Relaxed structures from a DFT study of Ru (Fm-3m); in shear on (111) along [-1-12]

They can include metastable forms, forms that only their symmetry keeps from distorting, and reference structures, such as a clean host or a free molecule. Many lattices were held, and may come from another functional.

The crystal (Ru), relaxed in r2SCAN with its shear strain held at 1.4% and its other strains free:
{"group": "C2/m", "cell": {"a": 4.645, "b": 2.671, "c": 2.661, "beta": 124.78}, "sites": [["Ru", "2a", 0, 0, 0]]}

The crystal (Ru), relaxed in r2SCAN with its shear strain held at 3.5% and its other strains free:
{"group": "C2/m", "cell": {"a": 4.659, "b": 2.663, "c": 2.638, "beta": 124.03}, "sites": [["Ru", "2a", 0, 0, 0]]}

The crystal (Ru), relaxed in r2SCAN with its shear strain held at 7% and its other strains free:
{"group": "C2/m", "cell": {"a": 4.678, "b": 2.651, "c": 2.603, "beta": 122.71}, "sites": [["Ru", "2a", 0, 0, 0]]}

The crystal (Ru), relaxed in r2SCAN with its shear strain held at 10.5% and its other strains free:
{"group": "C2/m", "cell": {"a": 4.694, "b": 2.642, "c": 2.57, "beta": 121.3}, "sites": [["Ru", "2a", 0, 0, 0]]}

The crystal (Ru), relaxed in r2SCAN with its shear strain held at 14% and its other strains free:
{"group": "C2/m", "cell": {"a": 4.708, "b": 2.634, "c": 2.543, "beta": 119.79}, "sites": [["Ru", "2a", 0, 0, 0]]}

The crystal (Ru), relaxed in r2SCAN with its shear strain held at 17.5% and its other strains free:
{"group": "C2/m", "cell": {"a": 4.717, "b": 2.628, "c": 2.519, "beta": 118.19}, "sites": [["Ru", "2a", 0, 0, 0]]}

The crystal (Ru), relaxed in r2SCAN with its shear strain held at 21% and its other strains free:
{"group": "C2/m", "cell": {"a": 4.72, "b": 2.624, "c": 2.5, "beta": 116.48}, "sites": [["Ru", "2a", 0, 0, 0]]}

The crystal (Ru), relaxed in r2SCAN with its shear strain held at 28% and its other strains free:
{"group": "C2/m", "cell": {"a": 4.717, "b": 2.616, "c": 2.476, "beta": 112.82}, "sites": [["Ru", "2a", 0, 0, 0]]}

The crystal (Ru), relaxed in r2SCAN with its shear strain held at 26.25% and its other strains free:
{"group": "C2/m", "cell": {"a": 4.718, "b": 2.618, "c": 2.481, "beta": 113.74}, "sites": [["Ru", "2a", 0, 0, 0]]}

The crystal (Ru), relaxed in r2SCAN with its shear strain held at 24.5% and its other strains free:
{"group": "C2/m", "cell": {"a": 4.72, "b": 2.62, "c": 2.486, "beta": 114.68}, "sites": [["Ru", "2a", 0, 0, 0]]}

The crystal (Ru), relaxed in PBEsol with its shear strain held at 1.4% and its other strains free:
{"group": "C2/m", "cell": {"a": 4.626, "b": 2.66, "c": 2.65, "beta": 124.78}, "sites": [["Ru", "2a", 0, 0, 0]]}

The crystal (Ru), relaxed in PBEsol with its shear strain held at 3.5% and its other strains free:
{"group": "C2/m", "cell": {"a": 4.639, "b": 2.652, "c": 2.627, "beta": 124.03}, "sites": [["Ru", "2a", 0, 0, 0]]}

The crystal (Ru), relaxed in PBEsol with its shear strain held at 7% and its other strains free:
{"group": "C2/m", "cell": {"a": 4.657, "b": 2.641, "c": 2.592, "beta": 122.7}, "sites": [["Ru", "2a", 0, 0, 0]]}

The crystal (Ru), relaxed in PBEsol with its shear strain held at 10.5% and its other strains free:
{"group": "C2/m", "cell": {"a": 4.673, "b": 2.632, "c": 2.56, "beta": 121.28}, "sites": [["Ru", "2a", 0, 0, 0]]}

The crystal (Ru), relaxed in PBEsol with its shear strain held at 14% and its other strains free:
{"group": "C2/m", "cell": {"a": 4.686, "b": 2.624, "c": 2.533, "beta": 119.77}, "sites": [["Ru", "2a", 0, 0, 0]]}

The crystal (Ru), relaxed in PBEsol with its shear strain held at 17.5% and its other strains free:
{"group": "C2/m", "cell": {"a": 4.694, "b": 2.617, "c": 2.509, "beta": 118.15}, "sites": [["Ru", "2a", 0, 0, 0]]}

The crystal (Ru), relaxed in PBEsol with its shear strain held at 21% and its other strains free:
{"group": "C2/m", "cell": {"a": 4.696, "b": 2.613, "c": 2.491, "beta": 116.42}, "sites": [["Ru", "2a", 0, 0, 0]]}

The crystal (Ru), relaxed in PBEsol with its shear strain held at 28% and its other strains free:
{"group": "C2/m", "cell": {"a": 4.691, "b": 2.605, "c": 2.468, "beta": 112.75}, "sites": [["Ru", "2a", 0, 0, 0]]}

The crystal (Ru), relaxed in PBEsol with its shear strain held at 26.25% and its other strains free:
{"group": "C2/m", "cell": {"a": 4.692, "b": 2.607, "c": 2.472, "beta": 113.68}, "sites": [["Ru", "2a", 0, 0, 0]]}

The crystal (Ru), relaxed in PBEsol with its shear strain held at 24.5% and its other strains free:
{"group": "C2/m", "cell": {"a": 4.694, "b": 2.609, "c": 2.477, "beta": 114.61}, "sites": [["Ru", "2a", 0, 0, 0]]}

The crystal (Ru), relaxed in RPBE with its shear strain held at 1.4% and its other strains free:
{"group": "C2/m", "cell": {"a": 4.699, "b": 2.702, "c": 2.692, "beta": 124.78}, "sites": [["Ru", "2a", 0, 0, 0]]}

The crystal (Ru), relaxed in RPBE with its shear strain held at 3.5% and its other strains free:
{"group": "C2/m", "cell": {"a": 4.712, "b": 2.694, "c": 2.669, "beta": 124.03}, "sites": [["Ru", "2a", 0, 0, 0]]}

The crystal (Ru), relaxed in RPBE with its shear strain held at 7% and its other strains free:
{"group": "C2/m", "cell": {"a": 4.732, "b": 2.683, "c": 2.633, "beta": 122.7}, "sites": [["Ru", "2a", 0, 0, 0]]}

The crystal (Ru), relaxed in RPBE with its shear strain held at 10.5% and its other strains free:
{"group": "C2/m", "cell": {"a": 4.747, "b": 2.674, "c": 2.601, "beta": 121.28}, "sites": [["Ru", "2a", 0, 0, 0]]}

The crystal (Ru), relaxed in RPBE with its shear strain held at 14% and its other strains free:
{"group": "C2/m", "cell": {"a": 4.761, "b": 2.666, "c": 2.573, "beta": 119.77}, "sites": [["Ru", "2a", 0, 0, 0]]}

The crystal (Ru), relaxed in RPBE with its shear strain held at 17.5% and its other strains free:
{"group": "C2/m", "cell": {"a": 4.769, "b": 2.66, "c": 2.55, "beta": 118.15}, "sites": [["Ru", "2a", 0, 0, 0]]}

The crystal (Ru), relaxed in RPBE with its shear strain held at 21% and its other strains free:
{"group": "C2/m", "cell": {"a": 4.772, "b": 2.656, "c": 2.531, "beta": 116.43}, "sites": [["Ru", "2a", 0, 0, 0]]}

The crystal (Ru), relaxed in RPBE with its shear strain held at 28% and its other strains free:
{"group": "C2/m", "cell": {"a": 4.769, "b": 2.649, "c": 2.508, "beta": 112.76}, "sites": [["Ru", "2a", 0, 0, 0]]}

The crystal (Ru), relaxed in RPBE with its shear strain held at 26.25% and its other strains free:
{"group": "C2/m", "cell": {"a": 4.769, "b": 2.651, "c": 2.513, "beta": 113.69}, "sites": [["Ru", "2a", 0, 0, 0]]}

The crystal (Ru), relaxed in RPBE with its shear strain held at 24.5% and its other strains free:
{"group": "C2/m", "cell": {"a": 4.772, "b": 2.652, "c": 2.517, "beta": 114.62}, "sites": [["Ru", "2a", 0, 0, 0]]}
